formula & space group & theory & remark & formation energy [eV per atom] & experiment \\
\hline
TiPbO2S & Pmm2, No. 25 & MACE-MPA-0 (machine-learned potential) & doubtful: it includes the strain energy of another functional's geometry & -1.86 & - \\
WSeTe & P-6m2, No. 187 & PET-MAD-S 1.6+D3(BJ) (machine-learned potential) & - & -0.33 & - \\
Zn3Hg2S3Se2 & R3m, No. 160 & PBE+D3 & doubtful: it includes the strain energy of another functional's geometry & -0.51 & - \\
NbSi2 & Cmcm & SevenNet-l3i5 (machine-learned potential) & - & -0.49 & NbSi2 (P6222): formation enthalpy -32.1 kcal/mol (298 K) \\
NbTi3Si4 (niobium titanium silicide) & Pmmm, No. 47 & r2SCAN+D3(BJ) & - & -0.54 & - \\
GeO2 & I4/mmm & LDA & doubtful: it includes the strain energy of another functional's geometry & -1.51 & GeO2 (phase not stated): formation enthalpy -580 kJ/mol (298 K) \\
Pb6SiC5 & Cm & WC & doubtful: it includes the strain energy of another functional's geometry & 1.19 & - \\
rock-salt hafnium(III) nitride & - & PW91 & - & -1.80 & formation enthalpy -88.2 kcal/mol (B1, 298 K) \\
Ni3Sn-type Rh3Mo & - & r2SCAN & doubtful: it includes the strain energy of another functional's geometry & -0.26 & - \\
Pt2Co3Ni3 & P4mm & LAK & doubtful: it includes the strain energy of another functional's geometry & -0.11 & - \\
Ge3SSe5 & P3m1 & PBE & doubtful: it includes the strain energy of another functional's geometry & -0.13 & - \\
Mg23Gd6C (magnesium gadolinium carbide) & Fm-3m, No. 225 & PBE+U & - & -0.08 & - \\